[optB88-vdW] MnFeNi in P3m1, trigonal, [0001] axis strained uniaxially by -0.75%: DOS near EF (about ±0.2 eV) = 1.355 states/eV per atom, mean carrier speed at the Fermi energy = 2.685 10⁵ m/s, strain energy per atom = 0.816 meV per atom, uniaxial stress (+ tensile, − compressive) = -3.308 GPa